First-principles data

## fully strained Al0.25Ga0.75As on (001) GaAs, Ga on As's site (charge -1; spin moment 1 μB; 4.9 Å into the Al0.25Ga0.75As from the interface; nearest its centre are Ga at 0.0 Å, Ga at 2.4 Å and Al at 2.4 Å) in a stack
PBEsol on HSE06 geometries results
remark: atoms' shifts narrowly missed their lab check; one small model of the interface; the alloy is an ordered stand-in; not converged with the cell's size
defect-induced initial-state ΔE_B(Ga 2p) for one atom at a distance of 2.4 Å from the defect center: -0.73 eV
defect-induced initial-state ΔE_B(Al 2p) for one atom at a distance of 2.4 Å from the defect center: -0.86 eV
defect-induced initial-state Ga 2p binding-energy shift averaged over 2 atoms 2.5 Å from the defect center: -0.48 eV
defect-induced initial-state ΔE_B(As 3d) for one atom at a distance of 3.9 Å from the defect center: -0.11 eV
mean initial-state As 3d core-electron binding energy shift (ΔCEBE) induced by the defect on 5 atoms lying 4.0 Å from its centre, the lower in value of 2 classes at that radius: -0.26 eV
defect-induced initial-state As 3d binding-energy shift for one atom 4.0 Å from the defect center (higher-valued of 2 site types at that distance): -0.11 eV

## bilayer of a-HfO2 on top of a-InGa3Zn2O8, Ti on Ga's site with added H (charge +2; 2.7 Å into the amorphous InGa3Zn2O8 from the interface; nearest its centre are O at 1.1 Å, H at 1.4 Å and Ti at 1.4 Å) in a stack
PBEsol on HSE06 geometries results
remark: atoms' shifts narrowly missed their lab check; one small model of the interface; includes a wider rearrangement of the stack
defect-induced Ga 2p BE shift without final-state effects (one atom 2.8 Å from the defect center, lower signed value of the 2 site types there): -0.01 eV
defect-induced initial-state Ga 2p binding-energy shift for one atom 2.8 Å from the defect center (higher-valued of 2 site types at that distance): 0.26 eV
defect-induced O 1s BE shift without final-state effects (one atom 2.8 Å from the defect center, lower signed value of the 2 site types there): -0.01 eV
defect-induced initial-state O 1s binding-energy shift for one atom 2.8 Å from the defect center (higher-valued of 2 site types at that distance): 0.25 eV
defect-induced initial-state ΔE_B(Hf 4f) for one atom at a distance of 2.8 Å from the defect center: 0.26 eV
defect-induced initial-state ΔE_B(O 1s) for one atom at a distance of 3.1 Å from the defect center: -0.21 eV